formula & symmetry & case & method & remark & result \\
\hline
In2Ga3AlAs6 & P1 & neutral Al-on-As antisite (site 6 of 6), 24-atom cell & HSE06+D3(BJ) & - & calculated gap between filled and empty levels 0.000 eV; net spin moment of the cell 0.000 μB; largest spin moment on one atom 0.000 μB \\
CuCrS2 & R3m & Co substituting for Cr, under +3% of biaxial strain in the (0001) plane, 25% Co & DFT-LDA & doubtful: the moment doesn't fit the electron count, so bands are partly filled on this k-mesh & calculated gap between filled and empty levels 0.000 eV \\
SnCa2P2Cl2 & Pm & point defect Si_P (site 2 of 4), 12.5% Si & HSE06 hybrid DFT & doubtful: a missing or small moment may come from starting with too little spin, or none & calculated gap between filled and empty levels 0.000 eV; net spin moment of the cell 0.000 μB; largest spin moment on one atom 0.000 μB \\
Mo2SeTe3 & P3m1 & point defect Bi_Te (site 2 of 3), 16.7% Bi & PBE0 & - & calculated gap between filled and empty levels 0.000 eV \\